{"formula": "amorphous InGaZnO4 of low density (5.53 g/cm³)", "case": "Ga atom (neighbours O at 1.82, 1.86, 1.90 and 1.91 Å; nearest metal In at 3.03 Å), defect-free, quenched sample 4", "xc": "r2SCAN ΔSCF", "remark": "not checked against measurements; a learned potential made the glass", "core-electron binding energy shift ΔCEBE of Ga 2p from the Ga mean in the defect-free film [eV]": 0.21}